- IrPdCuGa [F-43m], at a pressure of 2.5 GPa: MS2 near-Fermi-level density of states (DOS, window half-width ≈ 0.2 eV) 0.354 states/eV per atom, ⟨vF⟩ 5.621 10⁵ m/s
- Mg4PtCuGe2 [P-6m2]: BEEF-vdW near-Fermi-level density of states (DOS, window half-width ≈ 0.2 eV) 0.358 states/eV per atom
- Zr3TaN [Pm-3m]: HISS+SOC near-Fermi-level density of states (DOS, window half-width ≈ 0.2 eV) 0.448 states/eV per atom
- MgSb2 [Immm]: r²SCAN near-Fermi-level density of states (DOS, window half-width ≈ 0.2 eV) 0.362 states/eV per atom
- La2GaSn [Amm2]: MS-PBEl near-Fermi-level density of states (DOS, window half-width ≈ 0.2 eV) 0.975 states/eV per atom, ⟨vF⟩ 2.440 10⁵ m/s
- EuCa2Zn2 [Cmmm]: PBEsol (remark: doubtful) near-Fermi-level density of states (DOS, window half-width ≈ 0.2 eV) 1.060 states/eV per atom
- HfNiGe [P63mc]: HSE06 near-Fermi-level density of states (DOS, window half-width ≈ 0.2 eV) 0.180 states/eV per atom
- Co3Ag2Ni [C2/m]: LDA near-Fermi-level density of states (DOS, window half-width ≈ 0.2 eV) 1.017 states/eV per atom, spin polarisation of the electronic states near the Fermi level -66.65 %, largest local spin magnetic moment μ_spin 1.712 μ_B
- Nb6ReAl [Pm-3]: PBEsol near-Fermi-level density of states (DOS, window half-width ≈ 0.2 eV) 0.675 states/eV per atom, GH 79.57 GPa, modulus of elasticity (Hill average) 211.1 GPa, elastic stiffness c11 368.7 GPa, elastic stiffness c12 119.2 GPa, elastic stiffness c44 58.43 GPa
- PtNi4 [I4/m], uniaxially strained by -1.5% along [110]: PBEsol near-Fermi-level density of states (DOS, window half-width ≈ 0.2 eV) 1.478 states/eV per atom, spin polarisation of the electronic states near the Fermi level -72.75 %, largest local spin magnetic moment μ_spin 0.670 μ_B, energy difference ΔE with respect to the unstrained lattice 1.802 meV atom⁻¹, stress along the uniaxial loading direction (positive for tension) -3.434 GPa
- Ag2CdVTe4 [I-42m], [001] axis strained by -1.5%, remaining dimensions unchanged: PBEsol near-Fermi-level density of states (DOS, window half-width ≈ 0.2 eV) 0.372 states/eV per atom, spin polarisation of the electronic states near the Fermi level 98.93 %, largest local spin magnetic moment μ_spin 1.190 μ_B, energy difference ΔE with respect to the unstrained lattice 1.098 meV atom⁻¹, stress along the uniaxial loading direction (positive for tension) -0.822 GPa
- Zr2AlC [R3m]: PBEsol near-Fermi-level density of states (DOS, window half-width ≈ 0.2 eV) 0.375 states/eV per atom, ⟨vF⟩ 4.427 10⁵ m/s